Calculated properties

[DFT-PBE] stannous oxide, 2D form, +2% uniaxial strain along the shortest lattice vector: EA = 2.32 eV
[DFT-PBE] V2ZrH4 in I41/a, (110) biaxial strain, ε = +1.2%: DOS within ~0.4 eV of E_F = 0.522 states/eV per atom, elastic strain energy = 1.733 meV per atom, avg. in-plane stress (+ = tension) = 3.081 GPa
[HSE06@PBE] BiNbLi2O6 in R3, uniaxial [0001] strain of +1%: calculated min. direct gap = 3.108 eV
[MS2] In2GaAlN4 in P3m1, +1% biaxial strain in the (0001) plane, other dimensions held: m_e* = 0.09 m_0
[DFT-PBE] iron(III) oxide in R-3c, +2% strain along [11-20], no Poisson relaxation: DOS within ~0.2 eV of E_F = 0.783 states/eV per atom, near-E_F spin polarization = -96.15 %, maximum local spin moment = 0.950 μ_B, elastic strain energy = 2.798 meV per atom, tension-positive uniaxial stress = 6.220 GPa [expt.: unstrained Fe2O3 (α, corundum, R-3c): ordered moment = 5 μB (for Fe, approximate, neutron diffraction)]
[rev-vdW-DF2] boron nitride in P-6m2: lowest zone-centre optic mode frequency (negative when imaginary) = 50.91 cm⁻¹
[WC] WHf in Pm-3m: DOS within ~0.2 eV of E_F = 1.567 states/eV per atom, mean Fermi speed = 5.028 10⁵ m/s
[DFT (LDA)] Zr2Si3C3Sn2 in R3m, lattice parameters set to Ti2Si3C3Sn2 values: DOS within ~0.2 eV of E_F = 0.265 states/eV per atom
[Tersoff (force field)] Ge3Si7 in Cm, -1.2% uniaxial strain along [100]: elastic strain energy = 1.387 meV per atom, tension-positive uniaxial stress = -1.796 GPa
[MACE-MPA-0 (machine-learned potential)] TaGaN2O in C2/m: lowest zone-centre optic mode frequency (negative when imaginary) = -99.87 cm⁻¹
[DFT-PBEsol] HfTiV2O8 in P2, at 3 GPa: lattice parameter a = 5.361 Å, b = 5.374 Å, cell length c = 5.447 Å, crystal density = 5.536 g/cc, average distance from each atom to its closest neighbor = 1.908 Å, minimum distance from V to its nearest neighbors = 1.874 Å
[SCAN] C49 TiSi2 in Cmcm: DOS within ~0.2 eV of E_F = 0.254 states/eV per atom